Zn₄CdTe₄S in Imm2, No. 44 by r²SCAN+rVV10 -> root-mean-square displacement of tellurium atoms along a at 298 K 0.108 Å, root mean square displacement (RMSD) of Te along the crystallographic b axis at 298 K 0.106 Å, u_rms,∥c(Te, 298 K) 0.109 Å, root-mean-square displacement of sulfur atoms along a at 298 K 0.110 Å, root mean square displacement (RMSD) of S along the crystallographic b axis at 298 K 0.103 Å, u_rms,∥c(S, 298 K) 0.112 Å
Fe₈Ta₃Hf in R3m, No. 160 by r²SCAN + spin-orbit coupling -> orbital moment μ_L of Hf for spins parallel to the c axis -0.035 Bohr magnetons, hafnium orbital moment m_orb for S ∥ a -0.037 Bohr magnetons
Ga₃AuPt₄Y₂ in P4̄m2, No. 115, gold-197 Mössbauer spectra by DFT (r2SCAN) -> Au quadrupole splitting -1.76 mm/s, V_zz at the Au nucleus -16.6 ×10²¹ V/m², Au quadrupolar asymmetry parameter η_Q 0.00
SrCa2Ag in P4/mmm by DFT (r2SCAN) -> plasma frequency 3.02 eV, rms band velocity at the Fermi level 5.26 ×10⁵ m/s, ρ_0λ product 32.1 ×10⁻¹⁶ Ω m², minimum plasma frequency 1.89 eV, maximum Drude plasma frequency 3.45 eV, ρλ along the most favorable axis 25.9 ×10⁻¹⁶ Ω m²
hexagonal AuSn(101̄1)/cubic RuSi(100) by r²SCAN+rVV10 -> interfacial dipole shift -0.38 eV
FeY₂LaCa in P4/mmm, No. 123 by DFT (r2SCAN) (remark: With all its spins parallel, the crystal lies 7.8 meV per spin above this order in r2SCAN, which is far more than in the model. So its spins don't follow the model, and none of these values can be relied on) -> asymptotic Curie temperature 164 K
ZrCl3 in P63/mcm by BLYP (remark: it relaxed far from the starting structure) -> magnetization M 0.00 μB/atom
IrCo₂Hf₃ in P4/mmm, No. 123 by DFT (r2SCAN) -> modulus of the iridium nuclear quadrupole coupling e²Qq/h 300 MHz, position of the highest-frequency peak in the iridium NQR spectrum 150 MHz